DFT-r2SCAN gives a (010) slab of N6RuTi3Zr2 [No. 12] (4.6 Å film) an average DOS within approximately ±0.2 eV of the Fermi level of 0.735 states/eV per atom.

r²SCAN+SOC gives a (001) slab of La2Mg2NSb2 [No. 139] (8.0 Å film) an average DOS within approximately ±0.2 eV of the Fermi level of 0.323 states/eV per atom.

DFT-r2SCAN gives a (110) slab of Ni2Ti3 [No. 123] (8.4 Å film) an average DOS within approximately ±0.2 eV of the Fermi level of 0.852 states/eV per atom.

DFT-PBEsol predicts that a (100) slab of AlLaMgPd2 [No. 129] (6.4 Å film) has an average DOS within approximately ±0.2 eV of the Fermi level of 0.681 states/eV per atom.

DFT-PBEsol predicts that Ba5Sr2 [No. 166] has an average DOS within approximately ±0.2 eV of the Fermi level of 1.288 states/eV per atom, a polycrystalline shear modulus in the Voigt-Reuss-Hill approximation of 6.41 GPa, a VRH Young's modulus of 15.88 GPa, a stiffness matrix element C11 of 22.93 GPa, a stiffness matrix element C12 of 5.15 GPa and a stiffness matrix element C13 of 2.19 GPa.

PBEsol+SOC predicts that a (101) slab of B2BaIr2 [No. 139] (11.1 Å film) has an average DOS within approximately ±0.2 eV of the Fermi level of 0.423 states/eV per atom.

BLYP gives a (100) slab of Ir2La5Zn5 [No. 12] (11.5 Å film) an average DOS within approximately ±0.2 eV of the Fermi level of 0.860 states/eV per atom.

optPBE-vdW gives the (001) surface of Au2Cu [Pnma] (8.3 Å film) an average DOS within approximately ±0.2 eV of the Fermi level of 0.341 states/eV per atom.

DFT-HSE06 gives a (100) slab of GaPd2SiSr [No. 129] (4.3 Å film) an average DOS within approximately ±0.2 eV of the Fermi level of 0.291 states/eV per atom.

DFT-HSE06 predicts that Mg2Sr3 [No. 123] has an average DOS within approximately ±0.2 eV of the Fermi level of 0.867 states/eV per atom.

HISS gives a slab model of the (001) surface of Co2Pt (about 11 Å thick, with Fe for the outermost Co) (remark: doubtful: the cells may be in different spin or electronic states, so their differences needn't come from the stated change) an average DOS within approximately ±0.2 eV of the Fermi level of 0.270 states/eV per atom, a spin polarization around the Fermi energy of -12.94 % and a maximum spin magnetic moment on a single atom of 3.453 μ_B.

DFT-PBEsol gives a (100) slab of Ge2Ni7Si [No. 139] (3.6 Å film) an average DOS within approximately ±0.2 eV of the Fermi level of 0.982 states/eV per atom.

r²SCAN+D3(BJ) predicts that an atomically thin sheet of MoReS4 [No. 59] (1 layer) has an average DOS within approximately ±0.2 eV of the Fermi level of 0.535 states/eV per atom.

DFT-HSE06 predicts that a (11-20) slab of Au3CuNi2Sn6 [No. 162] (7.2 Å film) has an average DOS within approximately ±0.2 eV of the Fermi level of 0.416 states/eV per atom.

DFT-HSE06 gives a (11-20) slab of CuPt2Zn [No. 166] (5.5 Å film) an average DOS within approximately ±0.2 eV of the Fermi level of 0.272 states/eV per atom.

DFT-r2SCAN gives a (001) slab of Pd2Pt8Rh [No. 12] (5.9 Å film) an average DOS within approximately ±0.2 eV of the Fermi level of 1.510 states/eV per atom.